Calculated properties

Formula	System	Functional	Remark	Result
low-density amorphous InGaZnO₄ (4.75 g/cm³)	Zn atom (bonded to 4 O at 1.97 to 2.02 Å), undefected host, quenched structure no. 3	LAK on r2SCAN geometries	such values missed their lab check; a learned potential made the glass	quadrupole coupling C_Q of ⁶⁷Zn 11.1 MHz
amorphous In-Zn oxide (In:Zn = 1:3)	Zn atom (bonded to 4 O; 2.73 Å from the defect) at interstitial H (charge +1; as a hydroxyl; nearest metals Zn at 2.3 Å, Zn at 2.3 Å, Zn at 2.5 Å, Zn at 2.5 Å and In at 2.6 Å)	LAK on r2SCAN geometries	such values missed their lab check; a learned potential made the glass; the sign means little, as η is near 1	quadrupole coupling C_Q of ⁶⁷Zn -11.2 MHz
amorphous In-Ga-Zn oxide (In:Ga:Zn = 1:1:4)	Zn atom (bonded to 5 O at 1.94 to 2.23 Å), defect-free, quenched sample 3	LAK on r2SCAN geometries	such values missed their lab check; a learned potential made the glass	quadrupole coupling C_Q of ⁶⁷Zn 14.9 MHz
amorphous InGaZnO_x (In/Ga/Zn molar ratio 3/1/2)	Zn atom (bonded to 4 O at 1.94 to 2.04 Å), undefected host, quenched structure no. 4	HSE06 on r2SCAN geometries	such values missed their lab check; a learned potential made the glass	quadrupole coupling C_Q of ⁶⁷Zn 15.1 MHz
amorphous In-Ga-Zn oxide (In:Ga:Zn = 2:1:3)	Zn atom (bonded to 5 O; 3.49 Å from the defect) at interstitial H (charge -1; as H on metal; nearest metals Ga at 1.6 Å, Ga at 2.0 Å, Zn at 2.6 Å, Zn at 3.1 Å and In at 3.3 Å)	HSE06 on r2SCAN geometries	such values missed their lab check; a learned potential made the glass; usually not the lowest form at this charge; the sign means little, as η is near 1	quadrupole coupling C_Q of ⁶⁷Zn -15.5 MHz
amorphous InGaZnO_x (In/Ga/Zn molar ratio 1/1/2)	Zn atom (bonded to 4 O; 3.79 Å from the defect) at an O vacancy (charge +2; the missing O was bonded to 1 In and 2 Ga; nearest metals In at 2.2 Å, Ga at 3.0 Å, Ga at 3.0 Å, Zn at 3.1 Å and Ga at 3.4 Å)	DFT (r2SCAN)	such values missed their lab check; a learned potential made the glass	quadrupole coupling C_Q of ⁶⁷Zn -24.8 MHz; field-gradient asymmetry η 0.45
amorphous InGaZnO_x (In/Ga/Zn molar ratio 5/1/6)	Zn atom (bonded to 4 O; 3.24 Å from the defect) at an O vacancy holding one H (charge +1; as H on metal; the missing O was bonded to 1 In, 1 Ga and 1 Zn; nearest metals Ga at 1.8 Å, In at 2.0 Å, Zn at 2.8 Å, In at 3.4 Å and Zn at 3.7 Å)	DFT (r2SCAN)	such values missed their lab check; a learned potential made the glass	quadrupole coupling C_Q of ⁶⁷Zn -17.2 MHz; field-gradient asymmetry η 0.65
amorphous InGaZnO_x (In/Ga/Zn molar ratio 1/3/6)	Zn atom (bonded to 4 O; 3.50 Å from the defect) at an O vacancy holding one H (charge -1; as H on metal; the missing O was bonded to 1 In, 1 Ga and 1 Zn; nearest metals Ga at 2.1 Å, Zn at 2.3 Å, Zn at 3.1 Å, In at 3.4 Å and Zn at 3.5 Å)	HSE06 on r2SCAN geometries	such values missed their lab check; a learned potential made the glass; it may ionize in a larger cell; metals trap two of the electrons, and in HSE06 such forms are almost never as stable as charge +1	quadrupole coupling C_Q of ⁶⁷Zn 21.1 MHz